Task: estimate the r²SCAN result for HfGeS in P4/nmm.
Answer: compression modulus 133 GPa

Task: estimate the r²SCAN result for NaC4N3 in Pmmn.
Answer: mass density 1.40 g/cc, energy relative to competing phases 325 meV atom⁻¹ and cohesive energy of the solid 5.60 eV/atom

Q: What does GGA-PBE give for CdI<sub>2</sub> in P-3m1?
A: The heat of formation is -0.59 eV/atom.
Experimentally, it has a formation enthalpy of -48 kcal/mol, or -0.694 eV/atom (CdI2 type, 298 K).

Task: estimate the GGA-PBE result for PtAs2 in Pa-3 (no spin).
Answer: mass density 10.31 g/cc and cohesive energy of the solid 4.34 eV/atom
In the lab, PtAs2 (sperrylite, Pa-3) shows a density of 10.5 g/cm³ (mineral specific gravity).

Task: estimate the Boltzmann equation in PET-MAD, on a structure that the potential relaxed and DFT didn't result for LaYO<sub>3</sub> in R3c (temperature: 300).
Answer: off-diagonal fraction κ<sub>OD</sub>/κ<sub>L</sub> at 300 K (phonon Boltzmann transport, MLFF) 4 %, MLIP-BTE ratio of four-phonon to total scattering for heat-conducting modes at T = 300 K 4 % and phonon MFP at 50% of cumulative κ<sub>L</sub> at 300 K from the Boltzmann transport equation with an MLIP 80.4 nm

Q: What does GGA-PBE give for NdRe<sub>2</sub>B<sub>2</sub> in Fddd?
A: The cell volume per atom is 15.6 Å3/atom.

Q: What does r²SCAN give for KPb<sub>2</sub>AcO<sub>6</sub> in Pmn2<sub>1</sub>?
A: The magnetic moment per atom is 0.00 μB/atom.

Task: estimate the GGA-PBE result for tetragonal Ruddlesden-Popper Sr<sub>3</sub>Hf<sub>2</sub>O<sub>7</sub>.
Answer: heat of formation -3.20 eV/atom

Q: What does HSE06 give for Na<sub>2</sub>Cu<sub>2</sub>F<sub>7</sub> in C2/c?
A: The E<sub>g</sub> (HSE06) is 0.80 eV.

Q: What does r²SCAN give for Sr5P4 in Cmce?
A: The heat of formation is -1.28 eV/atom.

Task: estimate the r²SCAN+U result for LiCrCl<sub>2</sub>F<sub>2</sub> in P-42<sub>1</sub>m.
Answer: magnetic moment per atom 0.00 μB/atom

Q: What does HSE06 give for Ba2Fe5O8(BO3) in P3?
A: The maximum on-site magnetic moment is 4.03 Bohr magnetons, the saturation magnetisation μ_0M_s is 0.23 T and the E(lowest non-FM order) − E(FM) is -238 meV per magnetic atom.

Q: What does r²SCAN give for LiMnSb in P4<sub>2</sub>22?
A: The max. AM spin splitting is 0.24 eV, the mean altermagnetic band splitting is 0.031 eV and the energy of the lowest non-altermagnetic order relative to the lowest altermagnetic order is 11.6 meV per magnetic atom.

Q: What does HSEsol give for ordered Mg<sub>0.2</sub>Cd<sub>0.8</sub>S in I-4?
A: The calculated band gap is 2.48 eV.

Q: What does the learned potential PET-OMATPES, at its own relaxed structure and not DFT's give for Sc<sub>2</sub>FePt<sub>4</sub>Be<sub>2</sub>B in P4/mbm?
A: The V<sub>0</sub> (MLIP-relaxed structure) is 12.99 Å3/atom, the MLFF-predicted E<sub>form</sub> after MLFF relaxation is -0.649 eV/atom and the ML-potential decomposition energy (negative if stable, all structures relaxed with the same potential) is 292 meV atom⁻¹.

Task: estimate the r²SCAN result for GdYPt<sub>2</sub>In in P4<sub>2</sub>/mnm.
Answer: mass density 11.23 g/cc, energy relative to competing phases 31 meV atom⁻¹, cohesive energy of the solid 5.54 eV/atom and DOS at E<sub>F</sub> 0.61 per eV per atom